Calculated properties

r2SCAN-D4//ωB97X-D3(BJ) run on gas-phase dissociative ionization e⁻ + AlMe2(NEtMe) → AlMe2 + NEtMe⁺ (rearranged) + 2 e⁻ (remark: not checked against measurements) finished: reaction threshold energy from thermochemistry at 0 K = 9.11 eV